| formula | space group | case | theory | remark | result |
|---|---|---|---|---|---|
| monoclinic tantalum niobium titanium carbide TaNb4TiC3 | Cm | - | r2SCAN | - | density of states within about 0.4 eV of the Fermi level 0.380 states/eV per atom |
| Ca2PtAu | P4/mmm | (110) surface, 7.4 Å film | HSE06 | doubtful | density of states within about 0.2 eV of the Fermi level 0.257 states/eV per atom |
| monoclinic ordered Cd0.4Hg0.4Zn0.2S | Cm | neutral Cd antisite on the Hg site (site 1 of 2), 50-atom cell, from the pure elements | optB88-vdW | doubtful: it includes the strain energy of another functional's geometry | defect formation energy -1.2 eV |
| orthorhombic barium copper selenide BaCu2Se2 (001) | Pnma | 21.3 Å film | AM05 | - | ionization energy 2.6 eV |